Relaxed structures from a DFT study of these cases:
- a regular Si-Si bond with added H and OH near the interface of SiO2 on Si(001) (model 3)
- a regular Si-Si bond near the interface of SiO2 on Si(001) (model 3)

They can include metastable forms and reference structures, such as a clean host or a free molecule. Learned potentials proposed many of the starting structures, and made any amorphous part.

A periodic cell (H8O70Si133, charge +2), relaxed in r2SCAN:
211
Lattice="10.8886 0 0 0 10.8886 0 0.5359 0.1607 30.0152" pbc="T T T"
O 2.83 8.21 0.145
O 8.338 2.729 0.241
Si 4.393 4.117 0.629
Si 1.674 7.123 0.597
Si 3.949 9.332 0.615
Si 1.292 1.293 0.694
Si 9.148 9.104 0.731
Si 7.266 1.587 0.762
Si 9.453 3.792 0.831
Si 7.459 7.391 0.755
Si 2.825 5.43 1.841
Si 5.59 8.226 1.931
Si 2.845 0.055 1.95
Si 5.683 2.785 2.041
Si 8.335 5.537 1.954
Si 0.102 8.225 1.955
Si 8.315 10.86 2.076
Si 0.066 2.633 2.166
Si 4.231 6.781 3.245
Si 4.239 1.404 3.312
Si 1.5 4.108 3.311
Si 1.467 9.589 3.324
Si 6.991 4.184 3.378
Si 9.726 6.809 3.361
Si 6.854 9.587 3.391
Si 9.644 1.281 3.498
Si 2.863 8.175 4.611
Si 5.544 0.062 4.745
Si 2.871 2.76 4.674
Si 8.304 2.757 4.732
Si 0.173 5.454 4.72
Si 5.569 5.49 4.7
Si 8.293 8.189 4.669
Si 0.156 10.864 4.796
Si 1.532 6.84 6.042
Si 4.184 9.539 6.036
Si 1.515 1.395 6.063
Si 6.927 1.416 6.087
Si 4.224 4.118 6.055
Si 9.689 4.096 6.073
Si 6.941 6.845 6.053
Si 9.64 9.517 6.09
Si 0.151 2.735 7.431
Si 5.578 2.774 7.433
Si 2.876 5.484 7.42
Si 8.305 5.464 7.397
Si 0.142 8.168 7.411
Si 5.571 8.209 7.404
Si 2.849 10.907 7.41
Si 8.295 10.924 7.428
Si 4.205 1.399 8.749
Si 9.662 1.389 8.799
Si 1.518 4.101 8.766
Si 6.959 4.122 8.789
Si 4.237 6.847 8.791
Si 9.672 6.807 8.757
Si 1.482 9.551 8.771
Si 6.914 9.572 8.779
Si 5.549 0.073 10.119
Si 2.884 2.757 10.134
Si 11.023 5.433 10.104
Si 5.609 5.486 10.146
Si 2.852 8.211 10.136
Si 8.293 8.175 10.083
Si 11.025 10.905 10.145
Si 8.308 2.761 10.167
Si 1.514 6.77 11.444
Si 9.624 9.527 11.449
Si 1.509 1.4 11.479
Si 6.883 1.425 11.502
Si 4.259 4.115 11.5
Si 9.696 4.116 11.529
Si 6.978 6.842 11.506
Si 4.195 9.614 11.495
Si 10.951 8.072 12.74
Si 2.899 5.462 12.842
Si 5.597 8.254 12.783
Si 8.207 10.866 12.77
Si 2.881 0.138 12.912
Si 5.589 2.813 12.944
Si 11.096 2.761 12.86
Si 8.341 5.485 12.9
Si 1.617 9.313 13.909
Si 9.55 1.398 14.005
Si 4.278 6.901 14.124
Si 6.881 9.57 14.234
Si 1.61 4.088 14.25
Si 6.997 4.175 14.32
Si 9.709 6.803 14.311
Si 4.233 1.486 14.366
H 0.407 9.668 14.955
Si 2.839 8.151 15.491
Si 10.645 10.956 15.534
Si 8.368 2.692 15.566
Si 11.126 5.408 15.603
Si 5.735 5.768 15.56
Si 8.334 8.267 15.587
Si 5.566 10.948 15.65
Si 3.113 3.023 15.801
O 1.04 0.896 16.07
Si 10.139 3.654 16.786
Si 3.843 9.788 16.789
Si 4.274 4.696 16.933
Si 1.798 6.581 16.91
Si 7.205 1.177 16.961
Si 6.696 7.397 16.972
Si 9.304 9.793 17.033
Si 0.861 2.02 17.256
O 2.385 2.575 17.259
H 2.893 10.723 17.434
O 3.043 5.663 17.466
O 8.212 10.896 17.551
O 6.665 2.046 18.226
H 9.754 4.019 18.159
O 5.165 4.236 18.227
O 1.093 7.298 18.194
Si 5.216 8.777 18.276
O 9.922 8.979 18.303
O 0.334 1.197 18.543
O 7.128 6.745 18.64
Si 6.343 3.428 18.989
O 9.648 6.394 18.984
Si 10.652 7.7 19.007
O 7.709 4.336 19.119
H 6.236 6.849 19.121
O 5.875 9.978 19.168
O 4.877 7.58 19.411
Si 8.251 5.803 19.518
Si 10.948 1.258 20.145
O 9.358 1.215 20.495
O 5.824 3.106 20.458
O 11.066 8.154 20.491
O 0.697 2.648 20.625
Si 5.655 10.448 20.718
O 4.621 0.781 20.846
O 0.722 10.799 20.77
O 3.256 2.973 21.072
O 8.131 6.095 21.078
Si 4.67 7.647 21.066
Si 4.697 2.33 21.324
O 7.067 10.935 21.277
O 1.636 5.004 21.39
O 3.157 7.235 21.401
Si 10.945 9.475 21.443
O 5.037 9.16 21.497
Si 8.608 0.303 21.624
Si 1.774 3.383 21.581
O 5.705 6.596 21.702
O 9.361 9.756 21.653
Si 7.084 6.022 22.337
Si 2.412 6.098 22.3
O 6.955 4.485 22.79
O 0.776 9.204 22.847
O 5.198 2.463 22.85
O 8.706 1.033 23.046
O 1.439 2.875 23.067
O 3.565 5.293 23.102
O 1.437 6.757 23.388
O 7.566 6.964 23.543
Si 6.162 3.423 23.738
H 1.839 3.286 23.843
Si 0.656 8.044 23.975
O 10.006 7.637 24.16
Si 8.109 1.179 24.542
O 7.166 2.496 24.58
Si 3.897 5.124 24.675
O 5.267 4.285 24.761
Si 8.599 7.191 24.785
O 7.26 10.727 24.903
O 2.656 4.261 25.268
O 4.066 6.575 25.34
O 1.274 8.545 25.359
O 9.357 1.414 25.533
O 8.752 5.772 25.552
O 5.516 8.787 25.723
H 2.768 10.554 25.75
O 8.064 8.358 25.773
Si 6.947 9.527 25.958
O 0.758 2.696 26.171
Si 4.576 7.661 26.435
Si 2.132 9.419 26.428
Si 2.032 3.584 26.607
Si 10.168 2.223 26.671
O 9.353 3.582 27.029
Si 8.987 5.164 27.038
O 3.28 8.425 27.035
O 3.157 2.645 27.273
O 5.329 4.162 27.441
O 6.957 10.202 27.43
O 1.662 4.789 27.605
O 5.414 6.837 27.557
O 1.141 9.977 27.579
O 5.383 1.454 27.738
O 10.205 6.018 27.709
O 10.371 1.182 27.899
O 7.626 5.373 27.872
Si 4.584 2.832 28.006
Si 6.041 5.454 28.129
Si 6.166 0.246 28.491
Si 0.607 5.536 28.568
Si 11.039 10.757 28.589
O 9.926 9.722 29.166
O 1.397 6.749 29.283
H 7.704 7.324 29.337
O 5.115 10.197 29.292
O 7.226 0.945 29.481
O 4.393 3.125 29.592
O 10.949 4.459 29.632
H 2.322 2.364 29.673
O 5.771 5.368 29.732
O 0.938 0.318 29.927

A periodic cell (H8O70Si133, charge +1, net moment 1 μB), relaxed in r2SCAN:
211
Lattice="10.8886 0 0 0 10.8886 0 0.5359 0.1607 30.0152" pbc="T T T"
O 2.808 8.22 0.13
O 8.303 2.735 0.236
Si 4.378 4.081 0.627
Si 1.661 7.124 0.581
Si 3.927 9.341 0.601
Si 1.272 1.291 0.668
Si 9.138 9.083 0.734
Si 7.25 1.578 0.763
Si 9.404 3.803 0.847
Si 7.435 7.394 0.753
Si 2.811 5.426 1.812
Si 2.829 0.067 1.931
Si 5.569 8.241 1.916
Si 5.66 2.764 2.043
Si 8.294 5.545 1.961
Si 0.09 8.215 1.952
Si 0.048 2.642 2.136
Si 8.313 10.859 2.06
Si 4.207 6.791 3.216
Si 4.214 1.402 3.308
Si 1.476 4.12 3.284
Si 1.45 9.602 3.301
Si 6.953 4.189 3.367
Si 9.702 6.814 3.353
Si 6.837 9.602 3.37
Si 9.631 1.296 3.474
Si 2.848 2.779 4.647
Si 2.847 8.191 4.584
Si 8.276 8.211 4.647
Si 5.53 0.073 4.731
Si 8.287 2.774 4.705
Si 0.155 5.465 4.702
Si 5.54 5.509 4.676
Si 0.146 10.888 4.765
Si 1.494 1.422 6.035
Si 4.194 4.142 6.024
Si 9.664 4.116 6.049
Si 1.511 6.864 6.013
Si 6.914 6.869 6.016
Si 4.167 9.552 6.012
Si 6.912 1.441 6.059
Si 9.63 9.551 6.053
Si 2.831 0.044 7.371
Si 8.292 0.068 7.39
Si 5.559 2.808 7.392
Si 11.019 2.763 7.402
Si 2.856 5.513 7.388
Si 8.28 5.502 7.357
Si 5.558 8.229 7.377
Si 11.018 8.21 7.372
Si 4.192 1.424 8.697
Si 1.485 4.144 8.729
Si 6.925 4.173 8.744
Si 9.64 6.867 8.701
Si 1.471 9.585 8.741
Si 6.922 9.598 8.725
Si 9.649 1.422 8.773
Si 4.215 6.874 8.759
Si 5.556 0.092 10.037
Si 10.997 5.521 10.036
Si 2.863 2.788 10.066
Si 8.284 2.823 10.103
Si 5.584 5.529 10.125
Si 2.848 8.248 10.104
Si 8.282 8.218 10.064
Si 11.009 10.932 10.117
Si 1.521 1.426 11.423
Si 6.861 1.471 11.405
Si 4.207 4.149 11.445
Si 9.645 4.23 11.434
Si 1.462 6.848 11.405
Si 4.242 9.637 11.424
Si 9.62 9.558 11.445
Si 6.946 6.903 11.488
Si 8.199 0.079 12.697
Si 11.078 2.881 12.682
Si 2.934 0.123 12.8
Si 5.554 2.823 12.842
Si 2.845 5.523 12.765
Si 10.993 8.164 12.786
Si 5.598 8.312 12.81
Si 8.306 5.562 12.879
Si 9.583 1.566 13.845
Si 1.601 9.514 13.996
Si 1.523 4.147 14.144
Si 4.199 6.927 14.075
Si 6.908 4.195 14.208
Si 6.908 9.693 14.229
Si 4.239 1.473 14.266
Si 9.669 6.876 14.316
H 9.685 9.675 14.641
Si 10.728 10.715 14.813
Si 8.28 2.703 15.413
Si 5.521 5.621 15.483
Si 2.792 8.177 15.478
Si 2.815 2.791 15.607
Si 11.015 5.36 15.582
Si 8.287 8.358 15.62
Si 5.523 0.096 15.687
O 1.782 1.724 16.427
O 10.566 10.92 16.555
Si 9.955 3.577 16.757
Si 1.678 6.584 16.838
Si 6.683 7.169 16.816
Si 7.175 1.301 16.945
Si 3.99 4.499 16.885
Si 3.966 9.626 16.859
Si 0.337 1.603 17.149
Si 9.241 9.876 17.2
O 2.836 5.56 17.396
O 8.208 0.17 17.609
H 3.01 10.518 17.58
O 6.835 2.368 18.139
H 9.508 3.938 18.122
O 0.977 7.342 18.104
O 4.874 4.098 18.198
Si 5.347 8.454 18.3
O 9.853 9.06 18.461
O 0.398 1.151 18.673
Si 6.247 3.66 18.935
O 7.32 4.909 19.035
Si 10.631 7.722 19.055
O 5.96 9.779 19.092
O 9.634 6.432 19.161
O 4.657 7.481 19.425
O 7.38 7.546 19.658
Si 8.158 6.101 19.782
H 7.882 8.298 19.993
Si 11.001 1.241 20.261
O 5.862 3.173 20.415
O 11.188 8.174 20.5
O 4.753 0.744 20.643
O 9.405 1.181 20.559
Si 5.714 10.335 20.603
O 0.729 2.637 20.722
O 0.786 10.808 20.926
O 3.313 2.872 21.05
Si 4.703 7.569 21.052
Si 4.786 2.263 21.223
O 7.13 10.813 21.186
O 1.733 4.954 21.432
O 8.256 5.776 21.358
O 5.095 9.099 21.456
Si 11.012 9.441 21.504
Si 8.63 0.226 21.627
Si 1.87 3.337 21.624
O 3.203 7.229 21.551
O 9.408 9.685 21.649
O 5.738 6.516 21.721
Si 2.464 6.054 22.368
Si 7.054 5.917 22.453
O 5.285 2.274 22.76
O 0.775 9.121 22.93
O 6.816 4.433 23.015
O 8.674 0.935 23.061
O 1.593 2.817 23.119
O 3.608 5.224 23.165
O 1.441 6.66 23.452
O 7.491 6.923 23.641
Si 6.076 3.237 23.798
H 1.866 3.318 23.897
Si 0.636 7.935 24.027
O 9.98 7.533 24.187
Si 8.109 1.075 24.565
O 7.113 2.343 24.641
Si 3.877 5 24.734
O 5.05 3.908 24.843
Si 8.576 7.103 24.833
O 7.317 10.596 24.933
O 2.519 4.329 25.318
O 4.221 6.419 25.405
O 1.222 8.425 25.434
O 9.375 1.359 25.525
O 8.719 5.663 25.565
H 2.778 10.41 25.731
O 5.538 8.716 25.768
O 8.089 8.252 25.873
Si 6.979 9.433 26.011
O 0.759 2.644 26.23
Si 2.138 9.302 26.448
Si 4.626 7.569 26.473
Si 2.023 3.55 26.649
Si 10.164 2.153 26.687
Si 9.01 5.091 27.05
O 3.287 8.292 27.029
O 9.34 3.502 27.064
O 3.223 2.632 27.203
O 5.41 4.148 27.46
O 6.974 10.152 27.464
O 10.269 5.956 27.623
O 5.477 6.818 27.636
O 1.192 9.915 27.613
O 5.423 1.44 27.715
O 1.707 4.686 27.74
O 10.363 1.094 27.896
O 7.697 5.347 27.948
Si 4.627 2.821 27.977
Si 6.107 5.427 28.184
Si 6.171 0.224 28.488
Si 0.615 5.519 28.58
Si 11.054 10.689 28.595
O 9.94 9.653 29.159
O 1.381 6.764 29.261
H 7.69 7.339 29.331
O 5.084 10.202 29.271
O 7.219 0.921 29.489
H 2.287 2.334 29.612
O 4.385 3.111 29.56
O 10.881 4.51 29.659
O 5.811 5.323 29.776
O 0.925 0.283 29.937

A periodic cell (H8O70Si133, charge +2), relaxed in HSE06:
211
Lattice="10.8886 0 0 0 10.8886 0 0.5359 0.1607 30.0152" pbc="T T T"
O 2.839 8.203 0.182
O 8.335 2.729 0.278
Si 4.402 4.124 0.641
Si 1.687 7.114 0.63
Si 3.955 9.325 0.65
Si 1.299 1.282 0.717
Si 7.266 1.583 0.785
Si 7.472 7.39 0.797
Si 9.162 9.106 0.762
Si 9.453 3.786 0.868
Si 2.841 5.43 1.87
Si 2.843 0.043 1.98
Si 8.339 5.533 1.99
Si 0.109 8.219 1.981
Si 5.597 8.223 1.962
Si 5.681 2.783 2.057
Si 8.318 10.859 2.099
Si 0.07 2.622 2.188
Si 4.238 1.402 3.33
Si 1.505 4.103 3.327
Si 4.238 6.782 3.273
Si 6.987 4.179 3.398
Si 9.732 6.808 3.386
Si 1.469 9.583 3.352
Si 6.858 9.587 3.413
Si 9.645 1.278 3.522
Si 2.866 8.173 4.633
Si 2.873 2.759 4.69
Si 8.303 2.756 4.748
Si 0.18 5.451 4.736
Si 5.572 5.489 4.721
Si 8.296 8.189 4.685
Si 5.546 0.064 4.761
Si 0.16 10.863 4.815
Si 4.185 9.542 6.05
Si 1.515 1.399 6.078
Si 6.927 1.417 6.1
Si 4.223 4.119 6.069
Si 9.69 4.097 6.084
Si 1.534 6.838 6.058
Si 6.942 6.847 6.068
Si 9.644 9.516 6.102
Si 0.15 2.741 7.443
Si 5.577 2.776 7.44
Si 2.877 5.484 7.432
Si 8.307 5.466 7.405
Si 0.143 8.168 7.421
Si 5.57 8.211 7.413
Si 2.849 10.91 7.42
Si 8.302 10.926 7.431
Si 4.204 1.404 8.755
Si 9.663 1.392 8.805
Si 1.515 4.108 8.777
Si 6.957 4.126 8.79
Si 9.671 6.809 8.765
Si 4.234 6.851 8.799
Si 1.482 9.553 8.776
Si 6.922 9.578 8.772
Si 5.561 0.077 10.105
Si 2.878 2.761 10.138
Si 11.03 5.45 10.115
Si 5.606 5.486 10.145
Si 2.851 8.217 10.142
Si 8.289 8.18 10.08
Si 11.028 10.911 10.146
Si 8.304 2.766 10.165
Si 9.622 9.531 11.44
Si 1.522 1.39 11.486
Si 6.871 1.44 11.497
Si 4.247 4.126 11.499
Si 9.693 4.121 11.518
Si 1.499 6.799 11.463
Si 6.972 6.845 11.498
Si 4.214 9.627 11.468
Si 8.201 10.874 12.744
Si 11.086 2.755 12.844
Si 2.886 5.476 12.838
Si 10.958 8.124 12.761
Si 5.579 8.249 12.766
Si 2.902 0.098 12.889
Si 5.566 2.814 12.941
Si 8.335 5.489 12.882
Si 9.518 1.403 14.004
Si 1.503 9.436 14.011
Si 4.237 6.934 14.126
Si 1.596 4.089 14.231
Si 6.858 9.585 14.196
Si 6.976 4.191 14.289
Si 9.716 6.805 14.277
Si 4.212 1.48 14.362
Si 11.048 10.949 15.087
Si 8.357 2.726 15.535
Si 5.7 5.772 15.534
Si 2.799 8.197 15.488
Si 8.287 8.238 15.517
Si 11.13 5.424 15.577
Si 5.569 10.946 15.641
Si 3.074 3.023 15.798
O 1.072 1 16.018
H 10.534 10.135 16.427
Si 10.114 3.69 16.75
Si 3.858 9.787 16.802
Si 7.23 1.192 16.908
Si 4.247 4.693 16.911
Si 1.792 6.602 16.895
Si 6.678 7.375 16.957
Si 9.189 9.638 17.072
Si 0.817 2.061 17.235
O 2.336 2.638 17.271
H 2.931 10.744 17.449
O 8.339 10.953 17.433
O 3.037 5.683 17.45
H 9.699 4.062 18.108
O 6.69 2.017 18.201
O 5.165 4.197 18.173
O 1.04 7.301 18.166
Si 5.227 8.76 18.286
O 9.774 8.869 18.358
O 11.186 1.207 18.504
O 7.144 6.715 18.616
Si 6.327 3.394 18.957
O 9.659 6.312 19.039
Si 10.621 7.638 19.034
O 7.688 4.301 19.117
H 6.266 6.848 19.106
O 5.916 9.949 19.169
O 4.909 7.564 19.424
Si 8.232 5.758 19.525
Si 10.934 1.252 20.112
O 5.788 3.083 20.418
O 9.354 1.209 20.497
O 11.065 8.141 20.487
O 0.691 2.634 20.602
Si 5.664 10.431 20.712
O 0.712 10.784 20.713
O 4.623 0.759 20.819
O 3.237 2.938 21.073
O 8.087 6.067 21.076
Si 4.672 7.638 21.075
Si 4.682 2.305 21.303
O 7.069 10.919 21.282
O 1.635 4.985 21.391
O 3.159 7.211 21.385
Si 10.946 9.475 21.42
O 5.023 9.157 21.488
Si 8.609 0.293 21.626
Si 1.758 3.363 21.572
O 9.365 9.751 21.635
O 5.697 6.613 21.757
Si 2.403 6.09 22.295
Si 7.074 6.014 22.36
O 5.196 2.442 22.82
O 6.923 4.48 22.805
O 0.78 9.221 22.823
O 8.704 1.005 23.054
O 1.407 2.854 23.051
O 3.54 5.29 23.115
O 1.421 6.773 23.357
O 7.604 6.94 23.553
Si 6.135 3.399 23.73
H 1.785 3.267 23.834
Si 0.665 8.067 23.958
O 10.018 7.675 24.175
Si 8.104 1.171 24.546
O 7.148 2.475 24.56
Si 3.877 5.11 24.684
O 5.222 4.234 24.756
Si 8.623 7.198 24.799
O 7.262 10.724 24.929
O 2.627 4.274 25.285
O 4.086 6.555 25.345
O 1.309 8.575 25.323
O 9.35 1.435 25.528
O 8.801 5.789 25.573
O 5.521 8.773 25.74
O 8.063 8.359 25.778
H 2.79 10.571 25.794
Si 6.945 9.522 25.978
O 0.762 2.684 26.191
Si 4.578 7.645 26.442
Si 2.141 9.42 26.433
Si 2.028 3.582 26.625
Si 10.167 2.219 26.677
O 9.365 3.585 27.04
O 3.277 8.407 27.027
Si 9.006 5.168 27.056
O 3.17 2.656 27.277
O 6.942 10.197 27.449
O 5.358 4.146 27.453
O 1.652 4.768 27.636
O 5.408 6.82 27.567
O 1.128 9.953 27.574
O 10.214 6.011 27.75
O 5.373 1.447 27.777
O 10.361 1.157 27.886
O 7.635 5.384 27.868
Si 4.59 2.835 28.023
Si 6.053 5.446 28.139
Si 6.165 0.241 28.521
Si 0.613 5.524 28.607
Si 11.042 10.747 28.591
O 9.942 9.72 29.198
O 1.415 6.726 29.321
O 5.126 10.194 29.334
H 7.72 7.311 29.382
O 7.229 0.944 29.502
O 4.385 3.149 29.6
H 2.365 2.367 29.73
O 10.948 4.457 29.673
O 5.787 5.362 29.739
O 0.96 0.332 29.905

A periodic cell (H8O70Si133, charge +1, net moment 1 μB), relaxed in HSE06:
211
Lattice="10.8886 0 0 0 10.8886 0 0.5359 0.1607 30.0152" pbc="T T T"
O 2.828 8.199 0.178
O 8.316 2.724 0.28
Si 4.392 4.091 0.642
Si 1.683 7.104 0.628
Si 3.943 9.322 0.645
Si 1.282 1.268 0.704
Si 7.256 1.569 0.786
Si 7.457 7.379 0.795
Si 9.156 9.081 0.761
Si 9.427 3.778 0.89
Si 2.835 5.417 1.859
Si 2.829 0.039 1.973
Si 8.314 5.526 1.997
Si 0.101 8.202 1.98
Si 5.585 8.22 1.955
Si 5.665 2.758 2.059
Si 8.314 10.846 2.087
Si 0.058 2.608 2.183
Si 4.219 1.391 3.331
Si 1.49 4.098 3.314
Si 4.223 6.777 3.26
Si 1.453 9.579 3.343
Si 6.961 4.172 3.394
Si 9.715 6.801 3.383
Si 6.847 9.587 3.401
Si 9.631 1.269 3.515
Si 2.853 8.171 4.619
Si 2.857 2.76 4.68
Si 8.289 2.754 4.734
Si 0.168 5.447 4.726
Si 5.552 5.489 4.71
Si 8.283 8.193 4.674
Si 5.536 0.06 4.754
Si 0.146 10.86 4.806
Si 1.519 6.841 6.044
Si 6.923 6.853 6.047
Si 4.171 9.54 6.036
Si 1.497 1.404 6.063
Si 6.913 1.423 6.088
Si 4.203 4.124 6.057
Si 9.672 4.099 6.069
Si 9.628 9.521 6.091
Si 8.289 0.047 7.418
Si 0.134 2.748 7.426
Si 5.563 2.787 7.423
Si 2.862 5.493 7.418
Si 8.288 5.478 7.378
Si 5.558 8.214 7.398
Si 11.019 8.175 7.405
Si 2.835 10.916 7.397
Si 4.188 1.412 8.727
Si 9.649 6.82 8.737
Si 9.647 1.407 8.79
Si 1.496 4.12 8.756
Si 6.935 4.151 8.767
Si 4.217 6.862 8.784
Si 1.468 9.567 8.755
Si 6.908 9.586 8.752
Si 5.544 0.085 10.074
Si 2.866 2.772 10.105
Si 8.285 2.796 10.132
Si 5.589 5.508 10.136
Si 11.005 5.467 10.083
Si 2.838 8.236 10.12
Si 8.28 8.194 10.059
Si 11.019 10.928 10.126
Si 6.848 1.467 11.444
Si 1.468 6.824 11.421
Si 4.201 9.645 11.45
Si 9.613 9.551 11.416
Si 1.518 1.409 11.461
Si 4.222 4.136 11.472
Si 9.671 4.147 11.491
Si 6.954 6.88 11.483
Si 10.957 8.154 12.744
Si 8.184 10.915 12.682
Si 11.07 2.777 12.801
Si 2.842 5.493 12.784
Si 5.571 8.292 12.764
Si 2.896 0.121 12.871
Si 5.541 2.811 12.903
Si 8.32 5.522 12.856
Si 9.524 1.409 13.948
Si 1.509 9.466 14.003
Si 4.2 6.934 14.055
Si 1.552 4.118 14.195
Si 6.954 4.188 14.222
Si 6.857 9.68 14.166
Si 9.687 6.862 14.252
Si 4.2 1.492 14.361
Si 11.022 10.954 15.08
Si 5.655 5.747 15.425
Si 8.375 2.754 15.456
Si 11.089 5.459 15.546
Si 2.836 8.231 15.455
Si 8.229 8.295 15.454
Si 5.583 0.117 15.677
Si 3.026 3.047 15.754
O 1.005 1.033 16.019
H 10.48 10.117 16.365
Si 10.059 3.743 16.747
Si 4.209 4.711 16.845
Si 1.779 6.643 16.822
Si 6.743 7.216 16.82
Si 4.016 9.674 16.842
Si 7.274 1.306 16.918
Si 9.13 9.65 17.071
Si 0.774 2.1 17.234
O 2.292 2.675 17.229
O 8.349 0.127 17.436
O 3.002 5.703 17.374
H 3.068 10.587 17.542
H 9.512 4.143 18.055
O 5.054 4.175 18.128
O 1.023 7.335 18.09
O 6.904 2.292 18.17
Si 5.383 8.501 18.297
O 9.768 8.892 18.346
O 11.195 1.234 18.518
Si 6.339 3.624 18.926
Si 10.657 7.674 19.022
O 7.453 4.823 19.078
O 6.027 9.801 19.098
O 9.73 6.353 19.223
O 4.72 7.519 19.422
O 7.45 7.468 19.607
Si 8.241 6.043 19.812
H 7.92 8.23 19.956
Si 10.988 1.306 20.128
O 5.86 3.16 20.38
O 11.199 8.238 20.426
O 9.414 1.267 20.536
O 4.743 0.747 20.633
O 0.758 2.691 20.578
Si 5.744 10.371 20.601
O 0.78 10.865 20.776
O 3.315 2.897 21.028
Si 4.755 7.597 21.049
Si 4.777 2.273 21.196
O 7.139 10.902 21.179
O 1.751 4.997 21.381
O 8.303 5.786 21.398
Si 11.021 9.516 21.405
Si 1.857 3.375 21.542
O 3.253 7.248 21.526
O 5.146 9.126 21.451
Si 8.65 0.295 21.595
O 9.42 9.754 21.56
O 5.789 6.559 21.734
Si 2.469 6.094 22.331
Si 7.09 5.936 22.474
O 5.268 2.304 22.733
O 0.778 9.207 22.837
O 1.506 2.85 23.02
O 6.817 4.451 23.007
O 8.698 0.94 23.059
O 3.574 5.256 23.163
O 1.425 6.741 23.368
O 7.534 6.922 23.671
H 1.798 3.312 23.811
Si 6.064 3.255 23.773
Si 0.654 8.034 23.949
O 10.002 7.646 24.172
Si 8.102 1.089 24.551
O 7.096 2.347 24.603
Si 3.857 5.01 24.724
O 5.043 3.933 24.816
Si 8.629 7.157 24.842
O 7.308 10.617 24.938
O 2.515 4.312 25.306
O 1.284 8.537 25.33
O 4.196 6.424 25.405
O 9.347 1.392 25.528
O 8.84 5.732 25.585
O 5.548 8.706 25.772
H 2.814 10.502 25.797
O 8.104 8.292 25.877
Si 6.974 9.452 26.014
O 0.754 2.63 26.219
Si 2.148 9.357 26.428
Si 4.609 7.574 26.467
Si 2.006 3.55 26.64
Si 10.156 2.166 26.686
O 3.276 8.32 27.002
O 9.363 3.533 27.068
Si 9.025 5.122 27.07
O 3.196 2.645 27.233
O 5.388 4.137 27.467
O 6.944 10.17 27.466
O 5.431 6.809 27.64
O 1.156 9.908 27.585
O 1.657 4.693 27.709
O 5.383 1.435 27.768
O 10.235 5.971 27.75
O 10.35 1.095 27.886
O 7.662 5.361 27.889
Si 4.6 2.825 28.004
Si 6.083 5.424 28.173
Si 6.161 0.227 28.518
Si 0.617 5.498 28.631
Si 11.051 10.696 28.589
O 9.951 9.666 29.192
O 1.418 6.717 29.315
O 5.107 10.193 29.328
H 7.71 7.305 29.378
O 7.221 0.929 29.504
O 4.368 3.136 29.582
H 2.339 2.342 29.701
O 10.934 4.467 29.717
O 5.821 5.318 29.771
O 0.952 0.298 29.908
